Simulation summary

According to HSE06+SOC, the Si/Ge heterojunction on Si₀.₅Ge₀.₅(001) has a conduction band step from the first layer to the second layer of 0.674 eV, a valence band step from the second layer to the first layer of -0.785 eV, a calculated energy gap of the first layer of 0.793 eV and a calculated energy gap of the second layer of 0.681 eV. In experiments on the interface of Si with Ge, the conduction band offset is 0.26 eV (in size, capacitance-voltage) and the valence band offset is 0.4 eV (Ge's edge is the higher, (111) face, approximate; Ge vacuum-deposited on cleaved Si(111) 2x1, photoemission yield spectroscopy). According to r2SCAN+rVV10, Fm-3m Pt(100) on P63/m Si3N4(10-10), fit 3 (remark: this method failed a lab check: work of separation) has an interfacial work of separation of 2.96 J/m².